With r2SCAN, we obtain for LiTiPdGa (No. 216) (temperature: 300, doping: 20) an inertial (conductivity) effective mass at 300 K with 10²⁰ electrons/cm³ of 2.37 mₑ, a Nv*K* for electrons (n = 10²⁰ cm⁻³, T = 300 K) of 3.1, an n-type PF_max (best axis, 300 K, τ = 10 fs) of 20.2 μW/(cm K²), a conductivity effective mass at a hole concentration of 10²⁰ cm⁻³ and 300 K of 1.09 mₑ, a p-type Nv*K* at 300 K and a carrier density of 10²⁰ cm⁻³ of 11.6 and a peak thermoelectric power factor (PF) for holes along the most favourable axis at 300 K with a constant relaxation time of 10 fs of 47.0 μW/(cm K²).
Calculations on Heusler Ru2TiSn (temperature: 300, doping: 20) with r2SCAN yield an inertial (conductivity) effective mass at 300 K with 10²⁰ electrons/cm³ of 1.03 mₑ, a Nv*K* for electrons (n = 10²⁰ cm⁻³, T = 300 K) of 11.0, an n-type PF_max (best axis, 300 K, τ = 10 fs) of 48.5 μW/(cm K²), a conductivity effective mass at a hole concentration of 10²⁰ cm⁻³ and 300 K of 0.23 mₑ, a p-type Nv*K* at 300 K and a carrier density of 10²⁰ cm⁻³ of 3.0 and a peak thermoelectric power factor (PF) for holes along the most favourable axis at 300 K with a constant relaxation time of 10 fs of 6.6 μW/(cm K²).
With r2SCAN, we obtain for BaCaSn (No. 62) (temperature: 300, doping: 20) an inertial (conductivity) effective mass at 300 K with 10²⁰ electrons/cm³ of 0.41 mₑ, a Nv*K* for electrons (n = 10²⁰ cm⁻³, T = 300 K) of 1.1, an n-type PF_max (best axis, 300 K, τ = 10 fs) of 6.2 μW/(cm K²), a conductivity effective mass at a hole concentration of 10²⁰ cm⁻³ and 300 K of 0.99 mₑ, a p-type Nv*K* at 300 K and a carrier density of 10²⁰ cm⁻³ of 2.1 and a peak thermoelectric power factor (PF) for holes along the most favourable axis at 300 K with a constant relaxation time of 10 fs of 13.8 μW/(cm K²).
Calculations on CsSn (P42/nmc) (temperature: 300, doping: 20) with r2SCAN yield an inertial (conductivity) effective mass at 300 K with 10²⁰ electrons/cm³ of 0.60 mₑ, a Nv*K* for electrons (n = 10²⁰ cm⁻³, T = 300 K) of 5.1, an n-type PF_max (best axis, 300 K, τ = 10 fs) of 16.3 μW/(cm K²), a conductivity effective mass at a hole concentration of 10²⁰ cm⁻³ and 300 K of 5.81 mₑ, a p-type Nv*K* at 300 K and a carrier density of 10²⁰ cm⁻³ of 1.1 and a peak thermoelectric power factor (PF) for holes along the most favourable axis at 300 K with a constant relaxation time of 10 fs of 10.7 μW/(cm K²).